Simulation summary

Formula & Space group & Theory & Calculated band gap [eV] \\
\hline
rhombohedral FeC4O4·2H2O & R-3, No. 148 & HSE06 hybrid DFT & 2.95 \\
monoclinic Cr3Na5F14 & P21/c, No. 14 & r2SCAN+U & 3.32 \\